Computed values

r2SCAN predicts that V2TaC2 [R-3m] has a crystallographic density D_x of 9.21 g cm⁻³, a formation energy with respect to competing phases of 66 meV/atom, an atomisation energy per atom of 7.10 eV atom⁻¹ and a Fermi-level density of states of 0.49 per eV per atom.